First-principles data

[HSE06 + spin-orbit coupling] W3Se2S4 [P3m1], electrons: highest power factor over relaxation time (300 K) = 12 ×10¹⁰ W/(m K² s), highest power factor over relaxation time (600 K) = 27 ×10¹⁰ W/(m K² s), highest power factor over relaxation time (900 K) = 49 ×10¹⁰ W/(m K² s)
[HSE06 + spin-orbit coupling] NaCl3 [Pnma], holes (remark: The holes are so heavy that they may hop rather than move in bands, which the calculation assumes): highest power factor over relaxation time (300 K) = 11 ×10¹⁰ W/(m K² s), highest power factor over relaxation time (600 K) = 16 ×10¹⁰ W/(m K² s), highest power factor over relaxation time (900 K) = 18 ×10¹⁰ W/(m K² s)
[HSE06 + spin-orbit coupling] monoclinic PdP₂ [C2/c], free holes: highest power factor over relaxation time (300 K) = 26 ×10¹⁰ W/(m K² s), highest power factor over relaxation time (600 K) = 59 ×10¹⁰ W/(m K² s), highest power factor over relaxation time (900 K) = 91 ×10¹⁰ W/(m K² s)
[HSE06 + spin-orbit coupling] monoclinic Ge₃AsP₂ [C2/m], n-type conduction: highest power factor over relaxation time (with a coefficient of at least 100 microvolt per K, 300 K) = 31 ×10¹⁰ W/(m K² s)
[HSE06 + spin-orbit coupling] orthorhombic CaSn₄Se₅ [Immm], n-type conduction: highest power factor over relaxation time (900 K) = 46 ×10¹⁰ W/(m K² s)
[r²SCAN + spin-orbit coupling] monoclinic K₃HSe₂O₈ [C2/c], free holes (remark: The holes are so heavy that they may hop rather than move in bands, which the calculation assumes): highest power factor over relaxation time (600 K) = 8.6 ×10¹⁰ W/(m K² s), highest power factor over relaxation time (900 K) = 8.4 ×10¹⁰ W/(m K² s)
[r²SCAN + spin-orbit coupling] YCuOSe [P4/nmm], electrons: highest power factor over relaxation time (300 K) = 3.7 ×10¹⁰ W/(m K² s)
[HSE06 + spin-orbit coupling] ε-InSe, n-type conduction: highest power factor over relaxation time (900 K) = 12 ×10¹⁰ W/(m K² s)
[r²SCAN + spin-orbit coupling] orthorhombic Ba₂SiS₄ [Pnma], n-type conduction: highest power factor over relaxation time (900 K) = 29 ×10¹⁰ W/(m K² s)
[r²SCAN + spin-orbit coupling] monoclinic PaCl₅ [C2/c], free holes: highest power factor over relaxation time (300 K) = 6.2 ×10¹⁰ W/(m K² s), highest power factor over relaxation time (600 K) = 10 ×10¹⁰ W/(m K² s), highest power factor over relaxation time (900 K) = 12 ×10¹⁰ W/(m K² s)
[r²SCAN + spin-orbit coupling] RbSnIO6 [P6322], holes (remark: The holes are so heavy that they may hop rather than move in bands, which the calculation assumes): highest power factor over relaxation time (300 K) = 5.6 ×10¹⁰ W/(m K² s), highest power factor over relaxation time (600 K) = 5.1 ×10¹⁰ W/(m K² s), highest power factor over relaxation time (900 K) = 4.4 ×10¹⁰ W/(m K² s)
[HSE06 + spin-orbit coupling] rhombohedral Sr₃Ca₃SnS₈ [R3̄m], free holes: highest power factor over relaxation time (300 K) = 13 ×10¹⁰ W/(m K² s), highest power factor over relaxation time (600 K) = 32 ×10¹⁰ W/(m K² s), highest power factor over relaxation time (900 K) = 42 ×10¹⁰ W/(m K² s)